{"formula": "O2 adsorbed on the bare W2N(001) surface (tetragonal, β-Mo2N structure)", "case": "coverage 0.68 per nm², reacted: split into 2 × O (on W), 1 O-O bond opened", "xc": "r2SCAN+rVV10", "remark": "this method missed its lab check; the program warned about an electronic state; the surface is metastable, as it has a lower form; other products may be lower", "reactive chemisorption energy, gas-phase reference (negative = exothermic) [eV]": -7.75}
{"formula": "Ru(C2H5)Cp(CO)2 adsorbed on Ru(0001) precovered with 7.5 O per nm²", "case": "A = 1.59 nm²", "xc": "RPBE//rev-vdW-DF2", "remark": "the same calculation in rev-vdW-DF2 missed its lab check on clean surfaces; an adsorbed state may be short-lived", "surface binding energy of the adsorbate, Eb (negative if bound) [eV]": 0.30, "E_ads − E_ads(clean surface), positive if weaker [eV]": 0.65}
{"formula": "Ge(100)-(2×1), with one H on each dimer atom", "case": "O atom (in HO3Ru; bonded to Ru) of reacted RuO4 (split into GeHO3Ru (with GeH from the slab, on Ge) and O (on Ge)), coverage 0.78 per nm²", "xc": "r2SCAN on r2SCAN+rVV10 geometries", "remark": "other products may be lower", "atoms-in-molecules (AIM) charge on O in the ground state [e]": -0.64}
{"formula": "the reaction SiH3CH3* → SiH2CH3* + H* on Si-terminated C54-TiSi2(111) precovered with 3.9 (Cp) per nm²", "case": "1.82 nm² cell", "xc": "optB88-vdW//rev-vdW-DF2", "remark": "the same calculation in rev-vdW-DF2 missed its lab check on clean surfaces' barriers; the layer has a lower arrangement that the search missed", "forward activation barrier from the adsorbed reactant [eV]": 1.05, "apparent activation energy relative to the gas-phase reactant [eV]": 0.62}